Ag substituting for Co at the coincidence interface of Si-terminated CoSi<sub>2</sub>(111) with β-Si<sub>3</sub>N<sub>4</sub>(0001), solute at its lowest-energy site, one per 0.49 nm², with Si<sub>3</sub>N<sub>4</sub> strained -1.2% and -1.2% to fit a 4:1 surface-cell match at 0° rotation | DFT (r2SCAN) (remark: an idealized interface, with no sites tried inside the Si3N4) | shortest Ag-Si distance from the solute: 2.49 Å | shortest Ag-N distance from the solute: 3.32 Å | shortest Ag-Co distance from the solute: 3.43 Å | Bader charge of the silver solute: -0.52 e | Voronoi volume V<sub>V</sub> of solute Ag: 15.7 Å³